Simulation summary

According to RPBE, a (010) slab of Mn4AlB5 (Cmcm, #63) has an energy of oxygen adsorption with the revised Perdew–Burke–Ernzerhof (RPBE) functional of -1.00 eV.

According to RPBE, the (20-1) surface of TaSb2 (C2/m) (slab: large) has an energy of oxygen adsorption with the revised Perdew–Burke–Ernzerhof (RPBE) functional of -0.12 eV.

According to RPBE, a (100) slab of Mg8Ni7RuRh8In8 (I-4m2, #119) has an energy of oxygen adsorption with the revised Perdew–Burke–Ernzerhof (RPBE) functional of -0.18 eV, an energy of nitrogen adsorption with the revised Perdew–Burke–Ernzerhof (RPBE) functional of -0.76 eV and a RPBE adsorption energy difference E_ads(N) − E_ads(O) of -0.58 eV.

At the RPBE level, a (010) slab of Zr5Ga4Si (Cmcm, #63) shows an energy of oxygen adsorption with the revised Perdew–Burke–Ernzerhof (RPBE) functional of -1.56 eV.